Calculations on an In atom (neighbours O at 2.06, 2.08, 2.09, 2.15 and 2.16 Å; nearest metal Ga at 2.93 Å; 4.96 Å from the defect) at an O vacancy holding one H (charge 0; as H on metal; the missing O was bonded to 1 In, 1 Ga and 1 Zn; nearest metals Ga at 1.9 Å, Zn at 2.3 Å, In at 2.3 Å, Zn at 2.7 Å and In at 3.2 Å) in amorphous InGaZnO4 of low density (5.24 g/cm³) with r2SCAN (remark: a learned potential made the glass; it may ionize in a larger cell; this form is never the stable one in HSE06) yield a net s spin on the atom (in its PAW sphere) of 0.002 electrons, a net p spin on the atom (in its PAW sphere) of 0.000 electrons and a net d spin on the atom (in its PAW sphere) of 0.000 electrons.
Calculations on an In atom (neighbours O at 2.07, 2.13, 2.17, 2.17, 2.46 and 2.61 Å; nearest metal In at 3.27 Å; 4.53 Å from the defect) at interstitial H (charge 0; as H on metal; nearest metals Zn at 1.7 Å, Zn at 1.8 Å, Zn at 3.0 Å, In at 3.6 Å and In at 3.7 Å) in amorphous phase of In-Ga-Zn-O with 3:1:2 cation stoichiometry with HSE06 on r2SCAN geometries (remark: a learned potential made the glass; the structure isn't a minimum in HSE06; this form is never the stable one in HSE06) yield a net s spin on the atom (in its PAW sphere) of -0.002 electrons, a net p spin on the atom (in its PAW sphere) of 0.000 electrons and a net d spin on the atom (in its PAW sphere) of 0.001 electrons.
With r2SCAN, we obtain for an O atom (neighbours Ga at 1.85 Å (which has 4 O), Ga at 1.97 Å (5 O), Ga at 1.99 Å (5 O); 1.47 Å from the defect) at an O vacancy (charge +1; the missing O was bonded to 3 Ga; nearest metals Ga at 1.7 Å, Ga at 2.1 Å, Ga at 2.4 Å, Ga at 3.2 Å and Ga at 3.4 Å) in amorphous Ga2O3 (remark: a learned potential made the glass; this form is never the stable one in HSE06) a net s spin on the atom (in its PAW sphere) of 0.012 electrons and a net p spin on the atom (in its PAW sphere) of 0.063 electrons.
With LAK on r2SCAN geometries, we obtain for a Ga atom (neighbours O at 1.83, 1.84 and 1.84 Å; nearest metal Ga at 2.92 Å; 1.72 Å from the defect) with the most spin in its sphere at an O vacancy (charge +1; the missing O was bonded to 1 In and 2 Ga; nearest metals Ga at 1.7 Å, Ga at 2.2 Å, In at 2.2 Å, In at 3.2 Å and Ga at 3.2 Å) in amorphous indium-gallium oxide (3:1 In:Ga) (remark: a learned potential made the glass; this form is never the stable one in HSE06) a net s spin on the atom (in its PAW sphere) of 0.089 electrons, a net p spin on the atom (in its PAW sphere) of 0.108 electrons and a net d spin on the atom (in its PAW sphere) of 0.008 electrons.
Calculations on a Ga atom (neighbours O at 1.81, 1.83 and 1.86 Å; nearest metal Ga at 2.76 Å; 1.86 Å from the defect) at an O vacancy (charge +1; the missing O was bonded to 3 Ga; nearest metals Ga at 1.5 Å, Ga at 1.9 Å, Ga at 2.2 Å, Ga at 3.2 Å and Ga at 3.6 Å) in amorphous gallium-zinc oxide (5:1 Ga:Zn) with r2SCAN (remark: a learned potential made the glass; this form is never the stable one in HSE06) yield a net s spin on the atom (in its PAW sphere) of 0.050 electrons, a net p spin on the atom (in its PAW sphere) of 0.077 electrons and a net d spin on the atom (in its PAW sphere) of 0.017 electrons.
Calculations on an O atom (neighbours Zn at 1.93 Å (which has 4 O), In at 2.09 Å (5 O), In at 2.13 Å (4 O), Zn at 2.35 Å (5 O); 3.63 Å from the defect) at an O vacancy holding one H (charge 0; as H on metal; the missing O was bonded to 2 In and 1 Zn; nearest metals In at 2.3 Å, Zn at 2.5 Å, Zn at 2.6 Å, In at 2.7 Å and In at 2.8 Å) in amorphous In-Zn oxide (In:Zn = 1:5) with HSE06 on r2SCAN geometries (remark: a learned potential made the glass; the structure isn't a minimum in HSE06; this form is never the stable one in HSE06) yield a net s spin on the atom (in its PAW sphere) of 0.005 electrons and a net p spin on the atom (in its PAW sphere) of 0.051 electrons.
With LAK on r2SCAN geometries, we obtain for an In atom (neighbours O at 2.09, 2.09, 2.16 and 2.24 Å; H at 2.23 Å; nearest metal Ga at 2.83 Å; 2.1 Å from the defect) at an O vacancy holding one H (charge 0; as H on metal; the missing O was bonded to 2 In, 1 Ga and 1 Zn; nearest metals In at 2.0 Å, In at 2.1 Å, In at 2.5 Å, Zn at 2.6 Å and Ga at 3.2 Å) in amorphous phase of In-Ga-Zn-O with 3:1:1 cation stoichiometry (remark: a learned potential made the glass; this form is never the stable one in HSE06) a net s spin on the atom (in its PAW sphere) of 0.045 electrons, a net p spin on the atom (in its PAW sphere) of 0.038 electrons and a net d spin on the atom (in its PAW sphere) of 0.008 electrons.
Calculations on an H atom (neighbours Ga at 1.94 Å (which has 4 O), Ga at 2.15 Å (4 O); nearest O at 2.29 and 2.37 Å; H at 0.910 Å) at an O vacancy holding two H (charge +1; as H2; the missing O was bonded to 4 Ga; nearest metals Ga at 1.9 Å, Ga at 2.2 Å, Ga at 2.3 Å, Ga at 2.3 Å and Ga at 3.3 Å) in amorphous indium-gallium oxide (1:2 In:Ga) with HSE06 on r2SCAN geometries (remark: a learned potential made the glass; this form is never the stable one in HSE06) yield a net s spin on the atom (in its PAW sphere) of 0.079 electrons.
Calculations on a Ga atom (neighbours O at 1.85, 1.86, 1.88 and 1.89 Å; nearest metal Ga at 2.95 Å; 5.09 Å from the defect) at an O vacancy holding one H (charge 0; as H on metal; the missing O was bonded to 1 Ga and 3 Zn; nearest metals Zn at 1.5 Å, Ga at 2.1 Å, Zn at 2.6 Å, Zn at 3.1 Å and Ga at 3.2 Å) in amorphous phase of In-Ga-Zn-O with 1:3:6 cation stoichiometry with LAK on r2SCAN geometries (remark: a learned potential made the glass; this form is never the stable one in HSE06) yield a net s spin on the atom (in its PAW sphere) of 0.001 electrons, a net p spin on the atom (in its PAW sphere) of 0.001 electrons and a net d spin on the atom (in its PAW sphere) of 0.001 electrons.
With HSE06 on r2SCAN geometries, we obtain for an O atom (neighbours Ga at 1.83 Å (which has 4 O), Zn at 1.98 Å (4 O), Zn at 2.15 Å (4 O); 2.41 Å from the defect) at interstitial H (charge 0; as H on metal; nearest metals Zn at 1.7 Å, Zn at 1.9 Å, Zn at 2.7 Å, In at 2.8 Å and Zn at 2.8 Å) in amorphous phase of In-Ga-Zn-O with 1:3:2 cation stoichiometry (remark: a learned potential made the glass; this form is never the stable one in HSE06) a net s spin on the atom (in its PAW sphere) of 0.006 electrons and a net p spin on the atom (in its PAW sphere) of 0.096 electrons.
With LAK on r2SCAN geometries, we obtain for a Ga atom (neighbours O at 1.78, 1.84 and 1.88 Å; nearest metal Ga at 2.61 Å; 2.3 Å from the defect) at an O vacancy holding one H (charge 0; as H on metal; the missing O was bonded to 3 Ga; nearest metals Ga at 1.8 Å, Ga at 1.9 Å, Ga at 2.3 Å, Zn at 3.1 Å and Zn at 3.2 Å) in amorphous gallium-zinc oxide (1:1 Ga:Zn) (remark: a learned potential made the glass; this form is never the stable one in HSE06) a net s spin on the atom (in its PAW sphere) of 0.035 electrons, a net p spin on the atom (in its PAW sphere) of 0.069 electrons and a net d spin on the atom (in its PAW sphere) of 0.021 electrons.
With LAK on r2SCAN geometries, we obtain for an O atom (neighbours Zn at 1.95 Å (which has 4 O), Zn at 2.09 Å (4 O), In at 2.15 Å (5 O), Zn at 2.16 Å (4 O); 2.66 Å from the defect) at interstitial H (charge 0; as H on metal; nearest metals Zn at 1.7 Å, Ga at 3.0 Å, Zn at 3.4 Å, In at 3.4 Å and In at 3.5 Å) in amorphous In-Ga-Zn oxide (In:Ga:Zn = 2:1:2) (remark: a learned potential made the glass; the structure isn't a minimum in HSE06; this form is never the stable one in HSE06) a net s spin on the atom (in its PAW sphere) of 0.006 electrons and a net p spin on the atom (in its PAW sphere) of 0.104 electrons.
With LAK on r2SCAN geometries, we obtain for an In atom (neighbours O at 2.07, 2.08, 2.09, 2.10 and 2.29 Å; nearest metal Ga at 3.05 Å; 6.28 Å from the defect) at an O vacancy holding one H (charge 0; as H on metal; the missing O was bonded to 1 In, 1 Ga and 2 Zn; nearest metals Zn at 1.7 Å, Zn at 1.9 Å, Ga at 2.2 Å, In at 2.4 Å and Ga at 3.5 Å) in amorphous phase of In-Ga-Zn-O with 1:4:1 cation stoichiometry (remark: a learned potential made the glass; this form is never the stable one in HSE06) a net s spin on the atom (in its PAW sphere) of 0.003 electrons, a net p spin on the atom (in its PAW sphere) of 0.003 electrons and a net d spin on the atom (in its PAW sphere) of 0.001 electrons.
With HSE06 on r2SCAN geometries, we obtain for an H atom (neighbours Ga at 1.61 Å (which has 4 O), Ga at 1.75 Å (4 O); nearest O at 2.38 and 2.44 Å) at an O vacancy holding one H (charge 0; as H on metal; the missing O was bonded to 3 Ga; nearest metals Ga at 1.6 Å, Ga at 1.9 Å, Ga at 2.3 Å, Ga at 3.4 Å and Ga at 3.6 Å) in amorphous indium-gallium oxide (1:5 In:Ga) (remark: a learned potential made the glass; this form is never the stable one in HSE06) a net s spin on the atom (in its PAW sphere) of 0.002 electrons.
Calculations on an O atom (neighbours In at 2.08 Å (which has 3 O), In at 2.16 Å (5 O), In at 2.18 Å (5 O), In at 2.60 Å (6 O); 2.26 Å from the defect) at an O vacancy (charge +1; the missing O was bonded to 3 In; nearest metals In at 1.7 Å, In at 2.1 Å, In at 2.7 Å, In at 3.0 Å and In at 3.5 Å) in amorphous phase of In-Ga-Zn-O with 10:1:1 cation stoichiometry with LAK on r2SCAN geometries (remark: a learned potential made the glass; the structure isn't a minimum in HSE06; this form is never the stable one in HSE06) yield a net s spin on the atom (in its PAW sphere) of 0.005 electrons and a net p spin on the atom (in its PAW sphere) of 0.083 electrons.
Calculations on an O atom (neighbours Ga at 1.84 Å (which has 3 O), Zn at 1.95 Å (4 O), Zn at 1.96 Å (4 O); 2.88 Å from the defect) at an O vacancy (charge +1; the missing O was bonded to 1 Ga and 2 Zn; nearest metals Ga at 1.8 Å, Zn at 2.0 Å, Zn at 2.7 Å, Zn at 2.8 Å and Zn at 2.8 Å) in amorphous Ga-Zn oxide (Ga:Zn = 1:5) with r2SCAN (remark: a learned potential made the glass; this form is never the stable one in HSE06) yield a net s spin on the atom (in its PAW sphere) of 0.005 electrons and a net p spin on the atom (in its PAW sphere) of 0.067 electrons.
With r2SCAN, we obtain for an In atom (neighbours O at 1.98, 2.10, 2.10, 2.28 and 2.56 Å; nearest metal Ga at 3.08 Å; 2.72 Å from the defect) at an O vacancy holding one H (charge 0; as H on metal; the missing O was bonded to 3 In and 1 Ga; nearest metals In at 2.2 Å, Ga at 2.5 Å, In at 2.7 Å, In at 2.9 Å and Zn at 3.4 Å) in amorphous phase of In-Ga-Zn-O with 5:1:6 cation stoichiometry (remark: a learned potential made the glass; it may ionize in a larger cell; this form is never the stable one in HSE06) a net s spin on the atom (in its PAW sphere) of 0.003 electrons, a net p spin on the atom (in its PAW sphere) of 0.001 electrons and a net d spin on the atom (in its PAW sphere) of 0.000 electrons.
With LAK on r2SCAN geometries, we obtain for an O atom (neighbours Ga at 1.80 Å (which has 4 O), Zn at 1.92 Å (4 O), Zn at 1.97 Å (5 O); H at 2.25 Å; 2.24 Å from the defect) at an O vacancy holding two H (charge +1; as two H on metals; the missing O was bonded to 2 Ga and 2 Zn; nearest metals Ga at 2.2 Å, Zn at 2.4 Å, Ga at 2.4 Å, Zn at 2.6 Å and Ga at 3.6 Å) in amorphous gallium-zinc oxide (2:1 Ga:Zn) (remark: a learned potential made the glass; this form is never the stable one in HSE06) a net s spin on the atom (in its PAW sphere) of 0.005 electrons and a net p spin on the atom (in its PAW sphere) of 0.102 electrons.
With HSE06 on r2SCAN geometries, we obtain for a Zn atom (neighbours O at 1.92, 2.00, 2.01 and 2.05 Å; nearest metal Ga at 2.99 Å; 2.05 Å from the defect) at an O vacancy holding one H (charge 0; as H on metal; the missing O was bonded to 1 Ga and 3 Zn; nearest metals Zn at 1.7 Å, Ga at 1.8 Å, Zn at 2.0 Å, In at 3.2 Å and Ga at 3.5 Å) in amorphous phase of In-Ga-Zn-O with 3:2:1 cation stoichiometry (remark: a learned potential made the glass; this form is never the stable one in HSE06) a net s spin on the atom (in its PAW sphere) of -0.002 electrons, a net p spin on the atom (in its PAW sphere) of -0.001 electrons and a net d spin on the atom (in its PAW sphere) of 0.005 electrons.
With HSE06 on r2SCAN geometries, we obtain for an In atom (neighbours O at 2.02, 2.06, 2.07 and 2.09 Å; nearest metal Zn at 3.16 Å; 2.63 Å from the defect) at an O vacancy (charge +1; the missing O was bonded to 2 In and 2 Zn; nearest metals In at 1.8 Å, Zn at 2.3 Å, Zn at 2.6 Å, In at 2.6 Å and Zn at 3.3 Å) in amorphous In-Zn oxide (In:Zn = 2:1) (remark: a learned potential made the glass; it may ionize in a larger cell; this form is never the stable one in HSE06) a net s spin on the atom (in its PAW sphere) of -0.001 electrons, a net p spin on the atom (in its PAW sphere) of -0.002 electrons and a net d spin on the atom (in its PAW sphere) of 0.000 electrons.
With LAK on r2SCAN geometries, we obtain for an In atom (neighbours O at 2.12, 2.19, 2.20 and 2.33 Å; nearest metal Ga at 3.12 Å; 1.99 Å from the defect) with the most spin in its sphere at an O vacancy (charge +1; the missing O was bonded to 2 In and 1 Ga; nearest metals In at 2.0 Å, In at 3.0 Å, Ga at 3.1 Å, Ga at 3.2 Å and Ga at 3.3 Å) in amorphous indium-gallium oxide (1:1 In:Ga) (remark: a learned potential made the glass; this form is never the stable one in HSE06) a net s spin on the atom (in its PAW sphere) of 0.242 electrons, a net p spin on the atom (in its PAW sphere) of 0.097 electrons and a net d spin on the atom (in its PAW sphere) of -0.007 electrons.
Calculations on an O atom (neighbours Zn at 2.04 Å (which has 5 O), In at 2.10 Å (5 O), In at 2.15 Å (6 O); 3.18 Å from the defect) at an O vacancy (charge +1; the missing O was bonded to 2 In and 1 Zn; nearest metals Zn at 1.7 Å, In at 2.1 Å, In at 2.1 Å, Zn at 2.9 Å and Zn at 3.2 Å) in amorphous indium-zinc oxide (1:2 In:Zn) with HSE06 on r2SCAN geometries (remark: a learned potential made the glass; this form is never the stable one in HSE06) yield a net s spin on the atom (in its PAW sphere) of 0.004 electrons and a net p spin on the atom (in its PAW sphere) of 0.068 electrons.
With r2SCAN, we obtain for an H atom (neighbours In at 1.80 Å (which has 4 O), Zn at 1.92 Å (4 O); nearest O at 2.66 and 2.70 Å) at an O vacancy holding one H (charge 0; as H on metal; the missing O was bonded to 1 In, 1 Ga and 1 Zn; nearest metals In at 1.9 Å, Zn at 2.1 Å, Ga at 2.3 Å, In at 3.3 Å and In at 3.4 Å) in amorphous In-Ga-Zn oxide (In:Ga:Zn = 2:3:1) (remark: a learned potential made the glass; it may ionize in a larger cell; this form is never the stable one in HSE06) a net s spin on the atom (in its PAW sphere) of 0.050 electrons.
Calculations on a Zn atom (neighbours O at 1.94, 1.97, 2.00 and 2.45 Å; H at 1.66 Å; nearest metal Zn at 2.68 Å; 1.66 Å from the defect) at interstitial H (charge 0; as H on metal; nearest metals Zn at 1.7 Å, In at 2.2 Å, Zn at 2.3 Å, In at 2.6 Å and Zn at 2.9 Å) in amorphous In-Zn oxide (In:Zn = 1:1) with LAK on r2SCAN geometries (remark: a learned potential made the glass; the structure isn't a minimum in HSE06; this form is never the stable one in HSE06) yield a net s spin on the atom (in its PAW sphere) of -0.007 electrons, a net p spin on the atom (in its PAW sphere) of 0.005 electrons and a net d spin on the atom (in its PAW sphere) of 0.089 electrons.
Calculations on an In atom (neighbours O at 2.05, 2.09, 2.11, 2.18 and 2.23 Å; nearest metal In at 3.26 Å; 2.74 Å from the defect) at an O vacancy (charge +1; the missing O was bonded to 3 In and 1 Zn; nearest metals In at 1.7 Å, Zn at 2.4 Å, In at 2.7 Å, In at 2.9 Å and In at 2.9 Å) in amorphous indium-zinc oxide (5:1 In:Zn) with r2SCAN (remark: a learned potential made the glass; it may ionize in a larger cell; this form is never the stable one in HSE06) yield a net s spin on the atom (in its PAW sphere) of 0.009 electrons, a net p spin on the atom (in its PAW sphere) of 0.005 electrons and a net d spin on the atom (in its PAW sphere) of 0.003 electrons.
With r2SCAN, we obtain for a Zn atom (neighbours O at 1.94, 1.99, 2.07 and 2.08 Å; H at 1.86 Å; nearest metal Zn at 2.90 Å; 1.86 Å from the defect) at an O vacancy holding two H (charge +1; as two H on metals; the missing O was bonded to 1 Ga and 2 Zn; nearest metals Ga at 1.9 Å, Zn at 2.0 Å, Zn at 2.2 Å, Zn at 3.2 Å and Ga at 3.3 Å) in amorphous phase of In-Ga-Zn-O with 1:1:2 cation stoichiometry (remark: a learned potential made the glass; the structure isn't a minimum in HSE06; this form is never the stable one in HSE06) a net s spin on the atom (in its PAW sphere) of -0.007 electrons, a net p spin on the atom (in its PAW sphere) of 0.000 electrons and a net d spin on the atom (in its PAW sphere) of 0.051 electrons.
With HSE06 on r2SCAN geometries, we obtain for an O atom (neighbours Ga at 1.86 Å (which has 3 O), Zn at 2.01 Å (4 O), Zn at 2.02 Å (4 O), Zn at 2.05 Å (4 O); 3.18 Å from the defect) at an O vacancy (charge +1; the missing O was bonded to 3 Ga; nearest metals Ga at 1.6 Å, Ga at 1.9 Å, Ga at 2.4 Å, Zn at 3.5 Å and Zn at 3.7 Å) in amorphous gallium-zinc oxide (1:2 Ga:Zn) (remark: a learned potential made the glass; this form is never the stable one in HSE06) a net s spin on the atom (in its PAW sphere) of 0.006 electrons and a net p spin on the atom (in its PAW sphere) of 0.078 electrons.
With LAK on r2SCAN geometries, we obtain for an In atom (neighbours O at 2.11, 2.11, 2.12, 2.14 and 2.22 Å; nearest metal In at 3.25 Å; 2.69 Å from the defect) at interstitial H (charge 0; as H on metal; nearest metals Zn at 1.7 Å, In at 2.5 Å, In at 2.7 Å, Zn at 2.9 Å and In at 3.1 Å) in amorphous phase of In-Ga-Zn-O with 4:1:1 cation stoichiometry (remark: a learned potential made the glass; the structure isn't a minimum in HSE06; this form is never the stable one in HSE06) a net s spin on the atom (in its PAW sphere) of -0.003 electrons, a net p spin on the atom (in its PAW sphere) of -0.004 electrons and a net d spin on the atom (in its PAW sphere) of -0.001 electrons.